Zr2Ni3 (space group Cmce)
functional: DFT (r2SCAN)
bulk modulus: 162 GPa

Au$_{2}$Pb$_{3}$ (space group P6$_{3}$/mmc)
functional: DFT (r2SCAN)
bulk modulus: 62 GPa